r²SCAN+rVV10 run on EuTe2 (space group P4/nmm) finished: V/N = 30.9 A^3/atom
phonons alone in PBEsol, at 300 K run on KAu₂Zn₃ (space group No. 191) finished: electron MFP at 300 K = 11.2 nm
DFT (PBEsol) run on Zr3Ge (space group Cmcm) finished: magnetic moment per atom = 0.00 μ_B/atom
r2SCAN meta-GGA run on CaFeH3 (space group Pm-3m) finished: crystallographic density Dx = 3.85 g/cm^3, E_coh = 3.10 eV per atom, D(EF) = 0.134 per eV per atom
DFT (PBEsol) run on Zr₂PI₂ (space group No. 164) finished: ρph(300 K) along the most conductive axis = 23.86 μΩ-cm, electrical resistivity anisotropy ratio (max/min) = 38.90, phonon contribution to the electrical resistivity at 77 K (Ziman formula) = 6.37 μΩ-cm, relative temperature coefficient of the electron-phonon resistivity, d(ln ρ)/dT, at 300 K = 0.36 % per K, Drude transport lifetime τtr at T = 300 K = 11.2 fs, DFT-PBEsol intraband plasma frequency = 3.51 eV
r²SCAN+rVV10 run on TlPbAs (space group No. 164) finished: magnetic moment per atom = 0.00 μ_B/atom
r2SCAN meta-GGA run on CdSbSe2I (space group C2/m) finished: V/N = 29.7 A^3/atom
r2SCAN meta-GGA run on Ba₃Ga₃VSi₂O₁₄ (space group No. 150) finished: enthalpy of formation = -2.79 eV per atom
r2SCAN meta-GGA run on Zr3SiN (space group Cmcm) finished: r2SCAN electron-phonon resistivity at 300 K in the lowest-resistivity direction = 18.23 μΩ-cm
r²SCAN+rVV10 run on PtPI (space group No. 216) finished: electron effective mass m* = 0.30 m_e
r2SCAN meta-GGA run on CaHgPb₂ (space group No. 123) finished: crystallographic density Dx = 9.81 g/cm^3, energy above the convex hull of competing phases = 40 meV/atom, E_coh = 2.42 eV per atom, D(EF) = 0.39 per eV per atom
r2SCAN meta-GGA run on TaHgPbBi (space group No. 129) finished: magnetic moment per atom = 0.00 μ_B/atom